First-principles data

GeSi2 in P-3m1, biaxial ε∥ = +3%, (0001) plane by HSE12 → computed smallest direct gap 1.416 eV
ZnGeO3 in R-3c by HSE06@PBE → computed smallest direct gap 3.425 eV
PoCl in C2/m by HSE06+D3(BJ) → computed smallest direct gap 1.035 eV, hole mass (harmonic mean over directions) 0.777 m_e
ScInSe2 in P63/mmc, biaxial ε∥ = +2%, (0001) plane by evGW@r²SCAN → computed smallest direct gap 2.502 eV
KAuS2 in P4/mbm by M08-SO → computed smallest direct gap 4.784 eV
Cs2HSeI in P21/m by HISS → computed smallest direct gap 4.450 eV
InGaAl2N4 in P-42m, +1% biaxial strain in the (001) plane by DSH → computed smallest direct gap 3.467 eV
PbCdBr2I2 in C2/m, +3.38% shear, axes [010] and [001] by evGW0@r²SCAN → computed smallest direct gap 4.185 eV
BiN2F5 in Immm, +3.6% shear, axes [010] and [100] by evGW0@r²SCAN → computed smallest direct gap 7.036 eV
ordered MgS0.2Te0.8 in I-4m2 by GGA-PBEsol → computed smallest direct gap 2.133 eV
silver diphosphide in P21/c by LC-ωPBE → computed smallest direct gap 5.761 eV
ordered Mg0.75Zn0.25S in Cmmm by GW (G0W0 from PBEsol) → computed smallest direct gap 2.652 eV
Mg2Nb2O7 in C2/m by r²SCAN → computed smallest direct gap 4.042 eV
ordered Cd0.75Hg0.25Te in R3m by r²SCAN+D4 → computed smallest direct gap 0.530 eV [observed: Cd0.75Hg0.25Te (alloy, F-43m): optical gap 1.15 eV (film, electrodeposited as x = 0.72, annealed at 300 C with Hg loss, optical absorption)]
PbBr3 in C2/m, +2.25% shear strain between [100] and [010] by GW (G0W0 from HSE06) → computed smallest direct gap 3.893 eV
Na2ThAs2 in P-3m1, biaxial ε∥ = +2.4%, (11-20) plane by HSE → computed smallest direct gap 2.080 eV, energy relative to the unstrained cell 8.054 meV/atom, mean in-plane stress, positive in tension 1.954 GPa